First-principles data

PrNi5Sn (P63/mmc) / r2SCAN / nearest-neighbour spacing d(Ni–Ni): 2.45 angstrom / nearest-neighbour bond length d(Ni–Sn): 2.59 angstrom / nearest-neighbour bond length d(Pr–Ni): 2.83 angstrom
orthorhombic SrCaPdO₃ (strontium calcium palladium oxide) (Imm2) / r2SCAN / nearest-neighbour bond length d(Pd–O): 1.99 angstrom / nearest-neighbour bond length d(Ca–O): 2.33 angstrom / nearest-neighbour bond length d(Sr–O): 2.40 angstrom